LaZn$_{2}$In$_{2}$ (I4/mmm) | r²SCAN | colour CIELAB (L*): 80 | colour CIELAB (a*): 1 | colour CIELAB (b*): -1 | colour CIELAB (C*): 2
Ca2Ni15Zn2 (R-3m) | r²SCAN | site moments (Ca): -0.05 μB